When AlBe<sub>2</sub>LiO<sub>4</sub> (R3m) is calculated with AFQMC on cohesion (against r2SCAN), the correction by AFQMC to the cohesive energy is -0.04 eV per atom.
When orthorhombic germanium monosulfide is calculated with AFQMC on cohesion (against r2SCAN+rVV10), the correction by AFQMC to the cohesive energy is -0.07 eV per atom.